DFT results

Compound; Space group; System; Functional; Remark; Result
monoclinic HfO2; P21/c; Zr on Hf's site, in the growth that favours it most; r2SCAN with HSE06 band edges; further charges may be stable; "formation energy in the 0 charge state with the Fermi level at the valence band maximum 0.01 eV; formation energy in the -1 charge state with the Fermi level at the valence band maximum 5.41 eV; formation energy in the -2 charge state with the Fermi level at the valence band maximum 11.04 eV"
rhombohedral Sb2Te3; R-3m; O on Te's site, site 3a at 0 0 0, in the growth that favours it most; r2SCAN+rVV10 with HSE06 band edges; further charges may be stable; "formation energy in the 0 charge state with the Fermi level at the valence band maximum 1.35 eV; formation energy in the -2 charge state with the Fermi level at the valence band maximum 1.76 eV"
AlN; Fm-3m; substitutional Ni on the Al site (Ni(Al)), growth conditions giving the lowest defect formation energy; r2SCAN with HSE06 band edges; -; formation energy in the +1 charge state with the Fermi level at the valence band maximum 0.92 eV
HfCu₂Se₃; C2/m; substitutional Gd on the Cu site (Gd(Cu)), 4i site at (0.29, 0, 0.56), under the growth conditions most favorable for the defect; r2SCAN with HSE06 band edges; -; "formation energy in the +2 charge state with the Fermi level at the valence band maximum 0.71 eV; formation energy in the +1 charge state with the Fermi level at the valence band maximum 1.75 eV"
Ba2Ga6O11; Pnnm; interstitial Ba, in the growth that favours it most; r2SCAN with HSE06 band edges; further charges may be stable; formation energy in the +2 charge state with the Fermi level at the valence band maximum -3.32 eV
YAG (Y3Al5O12); Ia-3d; Ti on Al's site, site 16a at 0 0 0, in the growth that favours it most; r2SCAN with HSE06 band edges; -; formation energy in the 0 charge state with the Fermi level at the valence band maximum 0.33 eV
Ruddlesden–Popper Sn₂Ba₃O₇; -; Sn antisite on the Ba site (Sn(Ba)), 4e site, x = 0, y = 0, z = 0.19, in the growth limit that most favours the defect; r2SCAN with HSE06 band edges; further charges may be stable; formation energy in the +1 charge state with the Fermi level at the valence band maximum 0.28 eV
MgNb2O6; Pbcn; interstitial O, in the growth that favours it most; r2SCAN with HSE06 band edges; -; formation energy in the +3 charge state with the Fermi level at the valence band maximum -0.38 eV
MgSrP₃O₂N₅; P2₁/c; O antisite on the N site (O(N)), 4e site, x = 0.32, y = 0.02, z = 0.7, in the growth limit that most favours the defect; r2SCAN with HSE06 band edges; -; formation energy in the +1 charge state with the Fermi level at the valence band maximum -1.43 eV
BaZn₃V₂O₁₀H₂; R-3m; substitutional Mo on the vanadium site (Mo(V)), growth conditions giving the lowest defect formation energy; r2SCAN with HSE06 band edges; "further charges may be stable; By its imaginary polar vibration the perfect crystal would distort at 0 K, and these numbers are for the undistorted form"; "formation energy in the +1 charge state with the Fermi level at the valence band maximum -2.42 eV; formation energy in the 0 charge state with the Fermi level at the valence band maximum 1.47 eV"
CsSmC₂O₆; C2/c; substitutional Tm on the Sm site (Tm(Sm)), growth conditions giving the lowest defect formation energy; r2SCAN with HSE06 band edges; -; formation energy in the 0 charge state with the Fermi level at the valence band maximum 0.18 eV
AuK₂P; Cmcm; substitutional Mn on the Au site (Mn(Au)), growth conditions giving the lowest defect formation energy; r2SCAN+rVV10 with HSE06 band edges; -; "formation energy in the +1 charge state with the Fermi level at the valence band maximum 0.03 eV; formation energy in the 0 charge state with the Fermi level at the valence band maximum 0.76 eV"
Cd₂OSe; I-42d; H interstitial defect (Hᵢ), growth conditions giving the lowest defect formation energy; r2SCAN with HSE06 band edges; -; "formation energy in the +1 charge state with the Fermi level at the valence band maximum -0.68 eV; formation energy in the 0 charge state with the Fermi level at the valence band maximum 0.15 eV"
HfTiO4; I41/a; Nb on Ti's site, in the growth that favours it most; r2SCAN with HSE06 band edges; further charges may be stable; "formation energy in the +1 charge state with the Fermi level at the valence band maximum -3.37 eV; formation energy in the 0 charge state with the Fermi level at the valence band maximum 0.77 eV; formation energy in the -1 charge state with the Fermi level at the valence band maximum 6.60 eV"
ordered Cd₀.₂₅Zn₀.₇₅O; Pmn2₁; substitutional Ni on the Zn site (Ni(Zn)), Wyckoff 2a (0, 0.82, 0.5), at the chemical potential limit that most favors the defect; r2SCAN with HSE06 band edges; further charges may be stable; formation energy in the +2 charge state with the Fermi level at the valence band maximum 0.13 eV
cassiterite (SnO₂); -; Sn self-interstitial (Snᵢ), growth conditions giving the lowest defect formation energy; r2SCAN with HSE06 band edges; further charges may be stable; formation energy in the +2 charge state with the Fermi level at the valence band maximum 0.15 eV
BaAlF5; P21/c; Si on Al's site, site 4e at 0.42 0.61 0.65, in the growth that favours it most; r2SCAN with HSE06 band edges; -; "formation energy in the +1 charge state with the Fermi level at the valence band maximum -5.42 eV; formation energy in the 0 charge state with the Fermi level at the valence band maximum 3.13 eV; formation energy in the -1 charge state with the Fermi level at the valence band maximum 10.01 eV"
barytocalcite BaCaC₂O₆; -; Ca self-interstitial (Caᵢ), growth conditions giving the lowest defect formation energy; r2SCAN with HSE06 band edges; further charges may be stable; formation energy in the +2 charge state with the Fermi level at the valence band maximum -1.71 eV
SnNb2O6; C2/c; interstitial Nb, in the growth that favours it most; r2SCAN with HSE06 band edges; -; "formation energy in the +5 charge state with the Fermi level at the valence band maximum -5.03 eV; formation energy in the +4 charge state with the Fermi level at the valence band maximum -3.34 eV; formation energy in the +3 charge state with the Fermi level at the valence band maximum -1.81 eV; formation energy in the +1 charge state with the Fermi level at the valence band maximum 2.12 eV"
LaBiO4; C2/c; Pm on La's site, in equilibrium with the phases into which the crystal would decompose; r2SCAN with HSE06 band edges; -; formation energy in the 0 charge state with the Fermi level at the valence band maximum 0.12 eV
K₃OI; Pm-3m; I antisite on the O site (I(O)), growth conditions giving the lowest defect formation energy; r2SCAN+rVV10 with HSE06 band edges; further charges may be stable; "formation energy in the +1 charge state with the Fermi level at the valence band maximum 0.24 eV; formation energy in the 0 charge state with the Fermi level at the valence band maximum 2.53 eV"
monoclinic VLaO₄; -; substitutional Si on the vanadium site (Si(V)), growth conditions giving the lowest defect formation energy; r2SCAN with HSE06 band edges; further charges may be stable; "formation energy in the 0 charge state with the Fermi level at the valence band maximum 1.49 eV; formation energy in the -1 charge state with the Fermi level at the valence band maximum 2.96 eV"
In₂CaO₄; Fd-3m; O self-interstitial (Oᵢ), growth conditions giving the lowest defect formation energy; r2SCAN with HSE06 band edges; -; formation energy in the +2 charge state with the Fermi level at the valence band maximum 0.93 eV
Nb2P4O15; P21; Cl on O's site, site 2a at 0.16 0.21 0.32, in the growth that favours it most; r2SCAN with HSE06 band edges; further charges may be stable; formation energy in the 0 charge state with the Fermi level at the valence band maximum 0.81 eV